r²SCAN gives an isolated sheet of ordered WS₁.₅Se₀.₅ (uniaxial strain ε_xx = +3%, x ∥ shortest lattice vector) (remark: doubtful) an electron affinity of 3.64 eV.
PBE+U predicts that KV₆O₁₅F in No. 38 has a lattice constant a of 3.681 Å, a lattice constant b of 10.07 Å and a lattice constant c of 14.71 Å.